DFT results

crystal	system	functional	remark	result
amorphous In-Ga-Zn oxide (In:Ga:Zn = 4:2:3)	Zn atom (bonded to 4 O; 3.10 Å from the defect) at an O vacancy holding one H (charge -1; as H on metal; the missing O was bonded to 1 In, 1 Ga and 2 Zn; nearest metals Zn at 1.6 Å, In at 2.0 Å, In at 2.2 Å, Zn at 2.3 Å and Ga at 3.0 Å)	r²SCAN	not checked against measurements; a learned potential made the glass; it may ionize in a larger cell; metals trap two of the electrons, and in HSE06 such forms are almost never as stable as charge +1; without the cell's charged background, about 0.2 eV higher per unit of positive charge; with the core hole its sign may differ	Zn 1s XPS binding energy shift (initial-state approximation) referenced to the mean of all Zn sites in the defect-free film -0.15 eV; Zn 1s binding energy shift in the initial-state approximation, relative to the same atom without the defect -0.22 eV
amorphous InGaZnO4 of low density (4.75 g/cm³)	Zn atom (bonded to 4 O; 3.29 Å from the defect) at interstitial H (charge -1; as H on metal; nearest metals Ga at 1.6 Å, In at 2.9 Å, Zn at 2.9 Å, In at 3.1 Å and Zn at 3.1 Å)	r²SCAN	not checked against measurements; a learned potential made the glass; the structure isn't a minimum in HSE06; usually not the lowest form at this charge; includes a lasting rearrangement of the glass; without the cell's charged background, about 0.2 eV higher per unit of positive charge; with the core hole its sign may differ	Zn 1s XPS binding energy shift (initial-state approximation) referenced to the mean of all Zn sites in the defect-free film -0.15 eV; Zn 1s binding energy shift in the initial-state approximation, relative to the same atom without the defect 0.07 eV
amorphous Ga-Zn-O with Ga:Zn = 1:5	Zn atom (bonded to 3 O; to 4 O without the defect; 2.42 Å from the defect) at an O vacancy (charge +2; the missing O was bonded to 1 Ga and 3 Zn; nearest metals Zn at 2.3 Å, Zn at 2.4 Å, Ga at 2.7 Å, Zn at 2.7 Å and Zn at 3.2 Å)	r²SCAN	not checked against measurements; a learned potential made the glass; without the cell's charged background, about 0.2 eV higher per unit of positive charge; with the core hole its sign may differ	Zn 1s XPS binding energy shift (initial-state approximation) referenced to the mean of all Zn sites in the defect-free film 0.96 eV; Zn 1s binding energy shift in the initial-state approximation, relative to the same atom without the defect 0.36 eV
amorphous In-Ga-Zn oxide (In:Ga:Zn = 2:1:3)	Zn atom (with a share of the trapped electrons; neighbours O at 2.04, 2.04 and 2.07 Å; nearest metal Zn at 2.43 Å; 3.61 Å from the defect) at interstitial H (charge -1; as a hydroxyl; nearest metals Zn at 2.3 Å, Zn at 2.4 Å, Zn at 2.5 Å, In at 2.5 Å and Zn at 2.7 Å)	r²SCAN	not checked against measurements; a learned potential made the glass; it may ionize in a larger cell; metals trap two of the electrons, and in HSE06 such forms are almost never as stable as charge +1; includes a lasting rearrangement of the glass; without the cell's charged background, about 0.2 eV higher per unit of positive charge; with the core hole its sign may differ	Zn 1s XPS binding energy shift (initial-state approximation) referenced to the mean of all Zn sites in the defect-free film 0.21 eV; Zn 1s binding energy shift in the initial-state approximation, relative to the same atom without the defect 0.64 eV
amorphous In-Ga-Zn-O (In:Ga:Zn = 1:3:2)	Zn atom (bonded to 4 O; 3.24 Å from the defect) at an O vacancy (charge 0; the missing O was bonded to 1 In, 1 Ga and 1 Zn; nearest metals Zn at 1.7 Å, In at 2.0 Å, Ga at 2.6 Å, Zn at 3.2 Å and Ga at 3.6 Å)	r²SCAN	not checked against measurements; a learned potential made the glass; with the core hole its sign may differ	Zn 1s XPS binding energy shift (initial-state approximation) referenced to the mean of all Zn sites in the defect-free film -0.16 eV; Zn 1s binding energy shift in the initial-state approximation, relative to the same atom without the defect -0.05 eV
amorphous In-Ga-Zn-O (In:Ga:Zn = 5:1:6)	Zn atom (neighbours O at 1.95, 1.99, 2.01 and 2.06 Å; H at 1.86 Å; nearest metal Zn at 2.85 Å; 1.86 Å from the defect) at interstitial H (charge -1; as H on metal; nearest metals Zn at 1.9 Å, In at 2.0 Å, In at 2.2 Å, Zn at 3.2 Å and Ga at 3.3 Å)	r²SCAN	not checked against measurements; a learned potential made the glass; usually not the lowest form at this charge; without the cell's charged background, about 0.2 eV higher per unit of positive charge; with the core hole its sign may differ	Zn 1s XPS binding energy shift (initial-state approximation) referenced to the mean of all Zn sites in the defect-free film 0.04 eV; Zn 1s binding energy shift in the initial-state approximation, relative to the same atom without the defect -0.18 eV
amorphous In-Ga-Zn-O (In:Ga:Zn = 2:1:2)	Zn atom (bonded to 4 O; 2.32 Å from the defect) at interstitial H (charge -1; as a hydroxyl; nearest metals Zn at 2.3 Å, In at 2.5 Å, Zn at 2.5 Å, In at 2.6 Å and Ga at 2.7 Å)	r²SCAN	not checked against measurements; a learned potential made the glass; it may ionize in a larger cell; metals trap two of the electrons, and in HSE06 such forms are almost never as stable as charge +1; includes a lasting rearrangement of the glass; without the cell's charged background, about 0.2 eV higher per unit of positive charge; with the core hole its sign may differ	Zn 1s XPS binding energy shift (initial-state approximation) referenced to the mean of all Zn sites in the defect-free film 0.02 eV; Zn 1s binding energy shift in the initial-state approximation, relative to the same atom without the defect 0.12 eV
amorphous In-Ga-Zn-O (In:Ga:Zn = 1:3:6)	Zn atom (neighbours O at 1.82, 1.89 and 1.97 Å; nearest metal Ga at 2.81 Å; 2.3 Å from the defect) at an O vacancy (charge +2; the missing O was bonded to 4 Zn; nearest metals Zn at 2.2 Å, Zn at 2.3 Å, Zn at 2.5 Å, Zn at 2.6 Å and Zn at 2.7 Å)	r²SCAN	not checked against measurements; a learned potential made the glass; without the cell's charged background, about 0.2 eV higher per unit of positive charge; with the core hole its sign may differ	Zn 1s XPS binding energy shift (initial-state approximation) referenced to the mean of all Zn sites in the defect-free film 1.43 eV; Zn 1s binding energy shift in the initial-state approximation, relative to the same atom without the defect 1.45 eV
amorphous In-Zn-O with In:Zn = 1:5	Zn atom (bonded to 5 O; 2.54 Å from the defect) at interstitial H (charge -1; as a hydroxyl; nearest metals Zn at 2.4 Å, Zn at 2.5 Å, Zn at 2.5 Å, Zn at 2.5 Å and Zn at 2.6 Å)	r²SCAN	not checked against measurements; a learned potential made the glass; it may ionize in a larger cell; metals trap two of the electrons, and in HSE06 such forms are almost never as stable as charge +1; without the cell's charged background, about 0.2 eV higher per unit of positive charge; with the core hole its sign may differ	Zn 1s XPS binding energy shift (initial-state approximation) referenced to the mean of all Zn sites in the defect-free film -0.02 eV; Zn 1s binding energy shift in the initial-state approximation, relative to the same atom without the defect -0.16 eV
amorphous In-Ga-Zn-O (In:Ga:Zn = 10:1:1)	Zn atom (neighbours O at 2.05, 2.11, 2.12, 2.17 and 2.23 Å; H at 1.82 Å; nearest metal In at 2.89 Å; 1.82 Å from the defect) at interstitial H (charge -1; as H on metal; nearest metals Zn at 1.8 Å, In at 2.0 Å, In at 2.1 Å, Zn at 3.2 Å and In at 3.3 Å)	r²SCAN	not checked against measurements; a learned potential made the glass; usually not the lowest form at this charge; without the cell's charged background, about 0.2 eV higher per unit of positive charge; with the core hole its sign may differ	Zn 1s XPS binding energy shift (initial-state approximation) referenced to the mean of all Zn sites in the defect-free film 0.10 eV; Zn 1s binding energy shift in the initial-state approximation, relative to the same atom without the defect 0.00 eV
amorphous In-Ga-Zn-O (In:Ga:Zn = 1:1:4)	Zn atom (bonded to 4 O; 3.66 Å from the defect) at an O vacancy holding one H (charge +1; as H on metal; the missing O was bonded to 1 Ga and 2 Zn; nearest metals Zn at 1.9 Å, Ga at 1.9 Å, Zn at 2.3 Å, Zn at 3.5 Å and In at 3.6 Å)	r²SCAN	not checked against measurements; a learned potential made the glass; without the cell's charged background, about 0.2 eV higher per unit of positive charge; with the core hole its sign may differ	Zn 1s XPS binding energy shift (initial-state approximation) referenced to the mean of all Zn sites in the defect-free film -0.39 eV; Zn 1s binding energy shift in the initial-state approximation, relative to the same atom without the defect 0.01 eV
amorphous In-Ga-Zn oxide (In:Ga:Zn = 2:2:1)	Zn atom (bonded to 4 O; 2.39 Å from the defect) at interstitial H (charge -1; as a hydroxyl; nearest metals Zn at 2.4 Å, Zn at 2.5 Å, In at 2.8 Å, In at 2.9 Å and In at 2.9 Å)	r²SCAN	not checked against measurements; a learned potential made the glass; metals trap two of the electrons, and in HSE06 such forms are almost never as stable as charge +1; includes a lasting rearrangement of the glass; without the cell's charged background, about 0.2 eV higher per unit of positive charge; with the core hole its sign may differ	Zn 1s XPS binding energy shift (initial-state approximation) referenced to the mean of all Zn sites in the defect-free film -0.03 eV; Zn 1s binding energy shift in the initial-state approximation, relative to the same atom without the defect 0.07 eV
amorphous In-Ga-Zn-O (In:Ga:Zn = 3:2:1)	Zn atom (neighbours O at 1.93, 2.01, 2.09, 2.15 and 2.21 Å; nearest metal In at 3.07 Å), defect-free, quenched sample 1	r²SCAN	not checked against measurements; a learned potential made the glass	Zn 1s XPS binding energy shift (initial-state approximation) referenced to the mean of all Zn sites in the defect-free film -0.10 eV
amorphous In-Ga-Zn-O (In:Ga:Zn = 1:1:2)	Zn atom (bonded to 4 O; 3.91 Å from the defect) at interstitial H (charge -1; as a hydroxyl; nearest metals Zn at 2.4 Å, Zn at 2.4 Å, Zn at 2.5 Å, Ga at 2.8 Å and In at 3.0 Å)	r²SCAN	not checked against measurements; a learned potential made the glass; it may ionize in a larger cell; metals trap two of the electrons, and in HSE06 such forms are almost never as stable as charge +1; without the cell's charged background, about 0.2 eV higher per unit of positive charge; with the core hole its sign may differ	Zn 1s XPS binding energy shift (initial-state approximation) referenced to the mean of all Zn sites in the defect-free film -0.10 eV; Zn 1s binding energy shift in the initial-state approximation, relative to the same atom without the defect 0.06 eV
amorphous In-Ga-Zn-O (In:Ga:Zn = 2:1:1)	Zn atom (bonded to 4 O; 3.39 Å from the defect) at an O vacancy holding one H (charge +1; as H on metal; the missing O was bonded to 3 In and 1 Zn; nearest metals In at 1.9 Å, In at 2.5 Å, Zn at 2.6 Å, In at 2.7 Å and In at 3.3 Å)	r²SCAN	not checked against measurements; a learned potential made the glass; includes a lasting rearrangement of the glass; without the cell's charged background, about 0.2 eV higher per unit of positive charge; with the core hole its sign may differ	Zn 1s XPS binding energy shift (initial-state approximation) referenced to the mean of all Zn sites in the defect-free film -0.22 eV; Zn 1s binding energy shift in the initial-state approximation, relative to the same atom without the defect 0.16 eV
amorphous Ga-Zn oxide (Ga:Zn = 1:2)	Zn atom (with a share of the trapped electrons; neighbours O at 1.98, 2.04 and 2.05 Å; nearest metal Ga at 2.38 Å; 3.55 Å from the defect) at interstitial H (charge -1; as a hydroxyl; nearest metals Zn at 2.4 Å, Ga at 2.5 Å, Zn at 2.5 Å, Zn at 2.5 Å and Ga at 3.0 Å)	r²SCAN	not checked against measurements; a learned potential made the glass; metals trap two of the electrons, and in HSE06 such forms are almost never as stable as charge +1; without the cell's charged background, about 0.2 eV higher per unit of positive charge; with the core hole its sign may differ	Zn 1s XPS binding energy shift (initial-state approximation) referenced to the mean of all Zn sites in the defect-free film 0.22 eV; Zn 1s binding energy shift in the initial-state approximation, relative to the same atom without the defect -0.18 eV
amorphous In-Zn-O with In:Zn = 1:2	Zn atom (bonded to 4 O; 3.60 Å from the defect) (the higher in shift of 2 such) at an O vacancy holding one H (charge -1; as H on metal; the missing O was bonded to 1 In and 3 Zn; nearest metals In at 1.9 Å, Zn at 1.9 Å, Zn at 2.3 Å, Zn at 2.4 Å and Zn at 3.6 Å)	r²SCAN	not checked against measurements; a learned potential made the glass; it may ionize in a larger cell; metals trap two of the electrons, and in HSE06 such forms are almost never as stable as charge +1; without the cell's charged background, about 0.2 eV higher per unit of positive charge; with the core hole its sign may differ	Zn 1s XPS binding energy shift (initial-state approximation) referenced to the mean of all Zn sites in the defect-free film -0.10 eV; Zn 1s binding energy shift in the initial-state approximation, relative to the same atom without the defect 0.11 eV
amorphous In-Zn-O with In:Zn = 5:1	Zn atom (bonded to 5 O; 3.44 Å from the defect) at interstitial H (charge -1; as a hydroxyl; nearest metals Zn at 2.1 Å, In at 2.5 Å, In at 2.5 Å, In at 2.6 Å and In at 3.2 Å)	r²SCAN	not checked against measurements; a learned potential made the glass; it may ionize in a larger cell; metals trap two of the electrons, and in HSE06 such forms are almost never as stable as charge +1; without the cell's charged background, about 0.2 eV higher per unit of positive charge; with the core hole its sign may differ	Zn 1s XPS binding energy shift (initial-state approximation) referenced to the mean of all Zn sites in the defect-free film -0.01 eV; Zn 1s binding energy shift in the initial-state approximation, relative to the same atom without the defect 0.06 eV
amorphous In-Ga-Zn-O (In:Ga:Zn = 5:1:3)	Zn atom (bonded to 4 O; 3.66 Å from the defect) at interstitial H (charge +1; as a hydroxyl; nearest metals In at 2.3 Å, In at 2.5 Å, In at 2.6 Å, Ga at 2.6 Å and In at 3.2 Å)	r²SCAN	not checked against measurements; a learned potential made the glass; without the cell's charged background, about 0.2 eV higher per unit of positive charge; with the core hole its sign may differ	Zn 1s XPS binding energy shift (initial-state approximation) referenced to the mean of all Zn sites in the defect-free film -0.03 eV; Zn 1s binding energy shift in the initial-state approximation, relative to the same atom without the defect 0.00 eV
amorphous In-Zn oxide (In:Zn = 1:3)	Zn atom (bonded to 4 O; 3.55 Å from the defect) at an O vacancy (charge 0; the missing O was bonded to 2 In and 2 Zn; nearest metals In at 1.7 Å, Zn at 2.3 Å, In at 2.5 Å, Zn at 2.6 Å and Zn at 3.1 Å)	r²SCAN	not checked against measurements; a learned potential made the glass; it may ionize in a larger cell; includes a lasting rearrangement of the glass; with the core hole its sign may differ	Zn 1s XPS binding energy shift (initial-state approximation) referenced to the mean of all Zn sites in the defect-free film -0.33 eV; Zn 1s binding energy shift in the initial-state approximation, relative to the same atom without the defect -0.29 eV